{"formula": "Ta2RuCu", "sg": "I4/mmm", "xc": "GGA-PBEsol", "direction-averaged ρλ [10⁻¹⁶ Ω m²]": 8.080, "bulk resistivity × MFP, basal plane [10⁻¹⁶ Ω m²]": 8.086, "ρλ along the c-axis [10⁻¹⁶ Ω m²]": 8.068, "Poisson's ratio ν_H in the Hill approximation": 0.382}
{"formula": "TaRuCo2", "sg": "P4/mmm", "xc": "GGA-PBEsol", "direction-averaged ρλ [10⁻¹⁶ Ω m²]": 6.535, "bulk resistivity × MFP, basal plane [10⁻¹⁶ Ω m²]": 7.074, "ρλ along the c-axis [10⁻¹⁶ Ω m²]": 5.671, "Poisson's ratio ν_H in the Hill approximation": 0.285, "isotropic aggregate V_P [km s⁻¹]": 5.966, "polycrystalline transverse sound velocity [km s⁻¹]": 3.272}
{"formula": "Ir2RhPt", "sg": "I4/mmm", "xc": "GGA-PBEsol", "direction-averaged ρλ [10⁻¹⁶ Ω m²]": 4.018, "bulk resistivity × MFP, basal plane [10⁻¹⁶ Ω m²]": 3.952, "ρλ along the c-axis [10⁻¹⁶ Ω m²]": 4.155, "Poisson's ratio ν_H in the Hill approximation": 0.275, "isotropic aggregate V_P [km s⁻¹]": 5.377, "polycrystalline transverse sound velocity [km s⁻¹]": 2.996}
{"formula": "ZrHfC", "sg": "R3m", "xc": "GGA-PBEsol", "direction-averaged ρλ [10⁻¹⁶ Ω m²]": 14.52, "bulk resistivity × MFP, basal plane [10⁻¹⁶ Ω m²]": 12.83, "ρλ along the c-axis [10⁻¹⁶ Ω m²]": 19.73, "Poisson's ratio ν_H in the Hill approximation": 0.266, "isotropic aggregate V_P [km s⁻¹]": 4.992, "polycrystalline transverse sound velocity [km s⁻¹]": 2.817}
{"formula": "TaMoN", "sg": "R3m", "xc": "GGA-PBEsol", "direction-averaged ρλ [10⁻¹⁶ Ω m²]": 9.196, "bulk resistivity × MFP, basal plane [10⁻¹⁶ Ω m²]": 9.222, "ρλ along the c-axis [10⁻¹⁶ Ω m²]": 9.143, "Poisson's ratio ν_H in the Hill approximation": 0.373, "isotropic aggregate V_P [km s⁻¹]": 5.660, "polycrystalline transverse sound velocity [km s⁻¹]": 2.547}
{"formula": "Li3Au", "sg": "Fm-3m", "case": "-3% uniaxial strain along [001]", "xc": "r²SCAN", "remark": "doubtful: the differences between the cells may be largely numerical noise or rounding", "direction-averaged ρλ [10⁻¹⁶ Ω m²]": 12.26, "bulk resistivity × MFP, basal plane [10⁻¹⁶ Ω m²]": 12.19, "ρλ along the c-axis [10⁻¹⁶ Ω m²]": 12.39}
{"formula": "KTiS2", "sg": "P-3m1", "xc": "GGA-PBEsol", "direction-averaged ρλ [10⁻¹⁶ Ω m²]": 17.48, "bulk resistivity × MFP, basal plane [10⁻¹⁶ Ω m²]": 12.40, "ρλ along the c-axis [10⁻¹⁶ Ω m²]": 95.98, "Poisson's ratio ν_H in the Hill approximation": 0.247, "isotropic aggregate V_P [km s⁻¹]": 5.971, "polycrystalline transverse sound velocity [km s⁻¹]": 3.460}
{"formula": "InAuPdSn", "sg": "P3m1", "xc": "GGA-PBEsol", "direction-averaged ρλ [10⁻¹⁶ Ω m²]": 9.469, "bulk resistivity × MFP, basal plane [10⁻¹⁶ Ω m²]": 8.179, "ρλ along the c-axis [10⁻¹⁶ Ω m²]": 13.84, "Poisson's ratio ν_H in the Hill approximation": 0.398}
{"formula": "PtAgCu2", "sg": "I-4m2", "xc": "GGA-PBEsol", "direction-averaged ρλ [10⁻¹⁶ Ω m²]": 9.415, "bulk resistivity × MFP, basal plane [10⁻¹⁶ Ω m²]": 9.633, "ρλ along the c-axis [10⁻¹⁶ Ω m²]": 9.008, "Poisson's ratio ν_H in the Hill approximation": 0.406}
{"formula": "ZrTaCN", "sg": "P3m1", "xc": "GGA-PBEsol", "direction-averaged ρλ [10⁻¹⁶ Ω m²]": 17.91, "bulk resistivity × MFP, basal plane [10⁻¹⁶ Ω m²]": 24.97, "ρλ along the c-axis [10⁻¹⁶ Ω m²]": 11.45, "Poisson's ratio ν_H in the Hill approximation": 0.258, "isotropic aggregate V_P [km s⁻¹]": 6.900, "polycrystalline transverse sound velocity [km s⁻¹]": 3.940}
{"formula": "TaNbSi", "sg": "P3m1", "xc": "r²SCAN", "direction-averaged ρλ [10⁻¹⁶ Ω m²]": 14.26, "bulk resistivity × MFP, basal plane [10⁻¹⁶ Ω m²]": 12.64, "ρλ along the c-axis [10⁻¹⁶ Ω m²]": 19.15, "Poisson's ratio ν_H in the Hill approximation": 0.386, "isotropic aggregate V_P [km s⁻¹]": 4.816, "polycrystalline transverse sound velocity [km s⁻¹]": 2.078}
{"formula": "WMoC", "sg": "R3m", "xc": "GGA-PBEsol", "direction-averaged ρλ [10⁻¹⁶ Ω m²]": 8.293, "bulk resistivity × MFP, basal plane [10⁻¹⁶ Ω m²]": 7.287, "ρλ along the c-axis [10⁻¹⁶ Ω m²]": 11.46, "Poisson's ratio ν_H in the Hill approximation": 0.306, "isotropic aggregate V_P [km s⁻¹]": 6.195, "polycrystalline transverse sound velocity [km s⁻¹]": 3.274}
{"formula": "TiRuAgGa", "sg": "I-4m2", "case": "on the lattice of TiRuAgAl", "xc": "GGA-PBEsol", "direction-averaged ρλ [10⁻¹⁶ Ω m²]": 11.38, "bulk resistivity × MFP, basal plane [10⁻¹⁶ Ω m²]": 9.798, "ρλ along the c-axis [10⁻¹⁶ Ω m²]": 16.81, "Poisson's ratio ν_H in the Hill approximation": 0.429}
{"formula": "Nb2MoRu", "sg": "P4/mmm", "xc": "GGA-PBEsol", "direction-averaged ρλ [10⁻¹⁶ Ω m²]": 14.80, "bulk resistivity × MFP, basal plane [10⁻¹⁶ Ω m²]": 14.26, "ρλ along the c-axis [10⁻¹⁶ Ω m²]": 16.01, "Poisson's ratio ν_H in the Hill approximation": 0.324, "isotropic aggregate V_P [km s⁻¹]": 6.126, "polycrystalline transverse sound velocity [km s⁻¹]": 3.126}
{"formula": "WIr2Al", "sg": "P4/mmm", "xc": "GGA-PBEsol", "direction-averaged ρλ [10⁻¹⁶ Ω m²]": 13.58, "bulk resistivity × MFP, basal plane [10⁻¹⁶ Ω m²]": 13.40, "ρλ along the c-axis [10⁻¹⁶ Ω m²]": 13.96, "Poisson's ratio ν_H in the Hill approximation": 0.254, "isotropic aggregate V_P [km s⁻¹]": 5.489, "polycrystalline transverse sound velocity [km s⁻¹]": 3.153}
{"formula": "TiTaC2", "sg": "P4/mmm", "xc": "r²SCAN", "direction-averaged ρλ [10⁻¹⁶ Ω m²]": 9.434, "bulk resistivity × MFP, basal plane [10⁻¹⁶ Ω m²]": 9.507, "ρλ along the c-axis [10⁻¹⁶ Ω m²]": 9.290, "Poisson's ratio ν_H in the Hill approximation": 0.198, "isotropic aggregate V_P [km s⁻¹]": 7.878, "polycrystalline transverse sound velocity [km s⁻¹]": 4.835}